Computed values

AgZnSO4F (C2/c), on the lattice of NaZnSO4F / SevenNet-l3i5 (machine-learned potential) (remark: without LO-TO splitting) / highest zone-center phonon: 1042 cm⁻¹